First-principles data

planar-constrained hexagonal h-AlN with 4.17% of the cations replaced by Sr and 4.17% by Ti, stress-free, one quasi-random Al44Sr2Ti2N48 cell
functional: HSE06 on r2SCAN+rVV10 geometries
remark: this method missed its lab check
calculated energy gap (counting any defect levels): 2.8 eV

3C-SiC (F-43m), Ru on Si's site, 3C polytype, charge +1, spin 1/2, about D2d symmetry, nucleus: Si with 4 C at 1.88 to 1.92 Å, 3.11 Å from the atom with the most spin, mean of 4 alike
functional: HSE06 hybrid DFT
remark: the isotropic part lacks core polarization
smallest-magnitude principal value of the ²⁹Si hyperfine tensor: -30.4 MHz
median-magnitude eigenvalue of A(²⁹Si): -30.4 MHz
²⁹Si A-tensor eigenvalue of greatest magnitude: -44.0 MHz

bare C54-TiSi2(001), C atom (bonded to H, 2 C and Hf, and to Ti of the surface) of intact adsorbed HfCp(NMe2)3, coverage 0.64 per nm²
functional: r2SCAN+rVV10
remark: the thin slab distorts; the surface is metastable, as it has a lower form; partly dissociated, with a bond stretched by over 18%; at best metastable, as a reacted form is lower
bond distance R(C–H): 1.25 angstrom
length of the shortest carbon–carbon bond: 1.44 angstrom
maximum C–C bond length: 1.45 angstrom
bond distance R(C–Hf): 2.40 angstrom
r(C_ads–Ti_surf): 2.46 angstrom
z − z(top heavy atom of the adsorbate-free surface): 2.5 angstrom

fragmentation Ta(CH3O)2(NH2)(a) → Ta(CH3O)(NH2)(a) + CH3O(a) on (10-11)-oriented ε-TaN with nitrogen termination
functional: harmonic transition-state theory on rev-vdW-DF2
remark: this method missed its lab check on barriers
log10(kf/s⁻¹) at 200 °C: 8.0
log10(kf/s⁻¹) at 300 °C: 9.0
log10(kf/s⁻¹) at 400 °C: 9.7
log10 of the backward rate constant in site⁻¹ s⁻¹ at 300 °C and unit coverages: 4.8

amorphous In-Ga mixed oxide with a molar In-to-Ga ratio of 3:1, In atom (bonded to 5 O; 2.68 Å from the defect) at interstitial H (charge +1; as a hydroxyl; nearest metals In at 2.7 Å, In at 2.7 Å, In at 2.8 Å, Ga at 3.1 Å and In at 3.5 Å)
functional: r2SCAN meta-GGA
remark: not checked against measurements; a learned potential made the glass; without the cell's charged background, about 0.2 eV higher per unit of positive charge; with the core hole its sign may differ
In 1s binding energy shift in the initial-state approximation, relative to the In mean in the pristine film: 0.13 eV
initial-state In 1s core-level shift (CLS) from the same atom's binding energy in the pristine structure: 0.33 eV

reaction AlCpI* → AlI* + (Cp)* on Al/Cu-terminated η2-CuAl(001) (axes b < c < a)
functional: RPBE//rev-vdW-DF2
remark: an adsorbate has partly split; the saddle has no imaginary mode on a rigid slab
forward activation barrier from the adsorbed reactant: 0.67 eV

fluorinated (110) face of rutile-phase SnO2 carrying 9.3 fluorine atoms per square nanometer, reaction Sn(tfac)3* + F* → Sn vacancy + SnF(tfac)3(g) (tfac = trifluoroacetylacetonate) at a top Sn atom (originally bonded to 5 O and 1 F), 1.29 nm² cell
functional: HSE06-D3(BJ)//r2SCAN+rVV10
remark: not checked against measurements; a state may be metastable; crowded by its periodic images; sensitive to the slab's thickness
desorption energy of the volatile etch product: 3.23 eV

Al3Sc (Pm-3m), isolated 0.47 nm thick (111) slab, 2 atomic layers, 300 K, current along [1-21]
functional: r2SCAN meta-GGA
remark: not checked against measurements
ballistic conductance per unit width for a Fermi level shift of +0.2 eV: 4.95 G₀/nm

the second intermediate in the aqueous cleavage of the Ge-O bond of Ge(OH)3-OGe(OH)3 (a cluster model of GeO2) by H3PO4, 2 further explicit waters, etchant at 1 mol/L, associative path; at this point: adduct
functional: B3LYP-D4/C-PCM
r(Ge–O_leaving): 2.094 angstrom

SiHOCH3* → SiOCH3* + H* step on ZrSi2(021) with Si termination and axes c < a < b
functional: r2SCAN+rVV10//rev-vdW-DF2
remark: the same calculation in rev-vdW-DF2 missed its lab check; the barrier may be too low, as DFT didn't follow the whole path
forward activation barrier from the adsorbed reactant: 0.27 eV

gaseous YCp2(SiH3), name: bis(cyclopentadienyl)(silyl)yttrium
functional: binary-encounter-Bethe (BEB) theory on G0W0 levels//ωB97X-D3(BJ)
remark: not checked against measurements
maximum of the total ionization cross section σ_ion(E) for electron collisions: 34.0 Å²
electron impact energy at maximum σ_ion: 66 eV

amorphous InGaZnO_x (In/Ga/Zn molar ratio 5/1/3), O atom (neighbours Zn at 1.92 Å (which has 4 O), In at 2.06 Å (5 O), In at 2.18 Å (5 O), In at 2.59 Å (4 O); 3.6 Å from the defect) at an O vacancy (charge 0; the missing O was bonded to 2 In, 1 Ga and 1 Zn; nearest metals In at 1.7 Å, In at 1.9 Å, Zn at 2.6 Å, Ga at 3.2 Å and Ga at 3.3 Å)
functional: LAK on r2SCAN geometries
remark: such values missed their lab check; a learned potential made the glass
C_Q(¹⁷O): 2.78 MHz
ηQ: 0.33

InGaZnO4 (P2/m), Al on Ga's site next to interstitial O, with its cations ordered, net spin 1 μB at charge +1 and 0 μB at charge 0
functional: r2SCAN meta-GGA
remark: one charge would lose its carrier to a band; such energies were too low in their lab check
vertical emission energy for radiative electron capture at charge state +1: 0.82 eV
vertical absorption energy for exciting a valence band electron to the defect at charge +1: 0.97 eV

interstitial oxygen close to the interface between Al2SiO5 and GaN(0001), 0.0 Å into the amorphous Al2SiO5 from interface 2, the N face, (000-1), of GaN against Al2SiO5, bonded to 1 Al + 3 Ga at charge +2, bonded to 1 Ga + 2 Si at charge -2, Fermi level at the VBM of GaN, against O2 molecules
functional: r2SCAN meta-GGA
remark: one site in one model; its depth differs with its charge; not checked against measurements
defect formation energy in charge state +1: -0.01 eV

O interstitial in a TiN(001)/amorphous Ta2O5/TiN(001) stack with 5.2 additional O per nm², 8.7 Å from the electrode's outer plane at interface 1, in the amorphous Ta2O5, 8.6×10¹³ per cm²
functional: HSE06 hybrid DFT
remark: one site in one model
charge state at the electrode Fermi level: -2 e
defect-to-electrode electron transfer (Bader charge analysis): -0.51
O–Ta bond length, the shortest bond of the O atom: 2.050 angstrom
net atomic charge of O from Bader analysis: -1.33 e

monoclinic HfO2, Hf-site W neighboring interstitial H, charge 0, spin 1/2, about C1 symmetry, nucleus: H with 1 W at 1.64 Å, part of the defect, 1.64 Å from the atom with the most spin
functional: r2SCAN on HSE06 geometries
A_iso(¹H): -55.7 MHz
axial component b of the ¹H hyperfine tensor (with A∥ = a + 2b): 10.3 MHz
net spin within the atom's Voronoi cell: -0.003 electrons

In2O3(111) (bixbyite, clean surface), O atom (bonded to H and C, and to In of the surface; donating an H bond to O) of intact adsorbed iPrOH, coverage 0.56 per nm²
functional: HSE06 ΔSCF on r2SCAN+rVV10 geometries
remark: not checked against measurements
ΔEB O 1s vs. gas-phase iPrOH O bonded to H and C: -0.60 eV

reaction Mo(CH2CHCH2)Cp(CO)2* + H* → MoCp(CO)2* + CH3CHCH2* on Mo(321) precovered with 10.8 H per nm², 1.67 nm² cell
functional: RPBE//rev-vdW-DF2
remark: an adsorbate's ring lies on the surface, and has nearly left its metal; the barrier may be too low, as DFT didn't follow the whole path; the top lies below the separated reactants or products
activation barrier with respect to the separately adsorbed reactants: -0.07 eV

gaseous MoBr2, name: molybdenum dibromide
functional: G0W0@ωB97X-D3(BJ)//ωB97X-D3(BJ)
remark: not checked against measurements
negative of the energy of occupied level 1 relative to vacuum, counted from the highest, degenerate levels grouped: 8.6 eV
negative of the energy of occupied level 2 relative to vacuum, counted from the highest, degenerate levels grouped: 9.0 eV
negative of the energy of occupied level 3 relative to vacuum, counted from the highest, degenerate levels grouped: 9.7 eV
negative of the energy of occupied level 4 relative to vacuum, counted from the highest, degenerate levels grouped: 10.9 eV
negative of the energy of occupied level 5 relative to vacuum, counted from the highest, degenerate levels grouped: 11.0 eV
negative of the energy of occupied level 6 relative to vacuum, counted from the highest, degenerate levels grouped: 11.4 eV

bare (001)-oriented monoclinic WO3 surface, ordered monolayer of the phosphonic acid C11H26NO3P (R-PO(OH)2 → RPO3H* + H*, R = 11-aminoundecyl, H* on a surface anion)
functional: rev-vdW-DF2
remark: not checked against measurements; a small difference, which magnifies errors; at one density or more, protons moved, so the layer isn't quite the equation's product
reaction energy per additional molecule as coverage goes from 1.84 to 3.69 nm⁻² (negative if favourable): -2.8 eV

wurtzite GaN (P63mc), In on Ga's site next to Li on Ga's site, charge -2, Cs symmetry, local vibrational mode: the highest of 9, mostly of atoms other than the defect's Li
functional: r2SCAN meta-GGA
remark: may lie within the host's longitudinal optical band
mode kinetic energy fraction on N at 1.99 Å from the defect's Li: 0.54
mode kinetic energy fraction on N at 2.02 Å from the defect's Li: 0.11
fractional contribution to the mode's kinetic energy from the larger contributor of 2 nitrogen atoms 2.03 Å from the defect's lithium: 0.05
fraction of the mode's kinetic energy on an N atom 2.03 Å from the defect's Li (smaller fraction of 2 such atoms): 0.04

Si dangling bond (backed by three C) with added Br near the interface of nitrided SiO2 on the polar faces of 4H-SiC, 0.7 Å into the 4H-SiC from interface 1, the Si face, (0001), of 4H-SiC against nitrided SiO2
functional: r2SCAN meta-GGA
remark: one site in one model; the site was built around H, so may be tight; a lower structure may be missing; its depth differs with its charge; not checked against measurements
dissociation energy for release of a free Br atom, defect charge q = 0 in both initial and final states: 3.42 eV
binding energy with respect to free atomic bromine (positive when bound) for EF at the valence band edge of 4H-SiC: 2.35 eV
energy gain on capture of a neutral Br atom from vacuum (Fermi level at the centre of the 4H-SiC gap, positive if exothermic): 3.42 eV
binding energy relative to an isolated Br atom with the Fermi level at the conduction band minimum of 4H-SiC (positive = bound): 3.25 eV

transition state for S penetration into the Si-terminated TaSi2(10-12) surface, 1.0 S atoms/nm², between its most stable site on the surface and that up to 2.15 Å deep
functional: rev-vdW-DF2
S height above the topmost atoms of the clean surface: -1.83 angstrom
shortest S–Si distance: 2.26 angstrom
shortest S–Ta distance: 2.35 angstrom
q_Bader(S): -1.28 e

anatase TiO2, vacant Ti site, net spin 2 μB at charge 0 and 1 μB at charge -1, in a metastable form at charge 0
functional: DD-r2SCAN + one-dimensional multiphonon theory with HSE06 coupling
remark: one charge is never the lowest (negative U); one vibration describes it poorly; the host also self-traps holes; from an extrapolated curve; such values missed their lab check badly, and real capture can be far faster
σp (direct multiphonon, 300 K, q = -1): 2.7e-14 cm²

gaseous Sc(iPr)Cl2, name: dichloro(isopropyl)scandium
functional: binary-encounter-Bethe (BEB) theory on Hartree-Fock orbitals with an ωB97M-V threshold
remark: not checked against measurements
total electron impact ionisation cross-section at 70 eV: 17.5 Å²
total electron impact ionisation cross-section at 100 eV: 16.9 Å²
total electron impact ionisation cross-section at 200 eV: 13.3 Å²
total electron impact ionisation cross-section at 500 eV: 7.72 Å²
total electron impact ionisation cross-section at 1000 eV: 4.66 Å²

Mg-substituted 3C-SiC (F-43m) at a doping level of 1.5×10²¹ atoms/cm³ (3.12% of Si lattice positions), periodic array of neutral dopants, at the undoped r2SCAN lattice, no spin-orbit coupling
functional: HSE06 on r2SCAN geometries
remark: not checked against measurements
CBM shift upon doping, with host-core alignment: 0.099 eV
unfolded spectral weight of the conduction band minimum: 98 %
Mg-projected weight of the conduction-band edge: 0.9 %
CBM spin splitting (minority − majority): 0.005 eV

reaction HF* → F* + H* on Ru/Si-terminated CsCl-type RuSi(110) precovered with 14.4 F per nm², 0.97 nm² cell
functional: r2SCAN+rVV10//rev-vdW-DF2
remark: the same calculation in rev-vdW-DF2 missed its lab check on clean surfaces' barriers; the surface itself rearranges; the layer rearranges into a lower form than its reference; an adsorbed state may be short-lived; the layer has a lower arrangement that the search missed; counts from the reactant's rearranged layer; the search may have missed a lower arrangement of the layer; may include a further rebuilding of the surface; the layer is metastable
forward activation barrier from the adsorbed reactant: 1.56 eV

Si-H bond oxidation by ClO⁻ in water (Si cluster model Si(SiH3)F2-H), 3 further explicit waters, etchant at 1 mol/L, multistep oxidation
functional: ωB97M-V/SMD//B3LYP-D4
remark: this method missed its lab check
reactant complex (RC) electronic energy relative to infinitely separated reactants: -35.9 kJ/mol
ΔE_elec of the intermediate (adduct) vs. separated reactants: -85.4 kJ/mol
electronic energy of the second transition state relative to the separated reactants (H-O forms, Si-H breaks and O-Cl breaks): -22.8 kJ/mol
electronic energy change from the isolated reactants to the product complex: -497.7 kJ/mol

polar orthorhombic Hf0.5Zr0.5O2 (space group Pca2_1) with 6.25% of the cations replaced by Mg and 12.5% by Ta, stress-free, one quasi-random Hf13Zr13Ta4Mg2O64 cell, single domain, axis 1 the long one and 3 along the polarization as counted from fluorite
functional: HSE06 hybrid DFT
remark: not checked against measurements
elastic modulus C44: 88 GPa
elastic modulus C55: 76 GPa
elastic modulus C66: 118 GPa

AlAs (F-43m), interstitial Cu at the Al core of the 90° Shockley partial, Burgers vector 1/6⟨112⟩, line along ⟨110⟩, glide plane (111), core structure: glide set, with the double-period reconstruction, one defect per 16.1 Å of line
functional: r2SCAN meta-GGA
d_min(Cu–X) in bulk, X = any neighboring atom, charge state +1: 2.49 angstrom
Löwdin atomic charge on Cu in the bulk (q = +1): 0.83 e

tetragonal SrTiO3 (I4/mcm), Ti-site Rh, charge +1, spin 1, about C1 symmetry, nucleus: Sr with 12 O at 2.66 to 2.86 Å, 3.38 Å from the atom with the most spin
functional: HSE06 hybrid DFT
remark: some of the distortion may be the host's own; the isotropic part lacks core polarization
isotropic ⁸⁷Sr hyperfine coupling constant: -0.81 MHz
axial part (A∥ − A_iso)/2 of the ⁸⁷Sr hyperfine interaction: -0.25 MHz

Si, Pt on a lattice site neighboring interstitial Li, charge -1, spin 1, about Cs symmetry, nucleus: Si with 4 Si at 2.35 to 2.37 Å, 3.72 Å from the atom with the most spin, mean of 2 alike
functional: DD-PBE0 on HSE06 geometries
remark: the ground state is unsure; sensitive to the k-mesh; rough, as it's sensitive to the k-mesh; the isotropic part lacks core polarization
A_iso(²⁹Si): -15.8 MHz
silicon-29 dipolar hyperfine coupling constant (A∥ − A_iso)/2: -1.59 MHz